Compound, Method, Remark, E(substitutional Ta) − E(most stable Ta state there) [eV], Energy of the Ta–vacancy pair on the Mo lattice sites above the Ta ground-state configuration there [eV], ΔE of the Ta interstitial or interstitialcy vs. the most stable Ta configuration there [eV]
grain-boundary diffusion of Ta in the Σ9 (114)[1-10] symmetric tilt boundary of bcc Mo, RPBE, the same calculation in r2SCAN missed its lab check, 0.00, 1.45, 1.30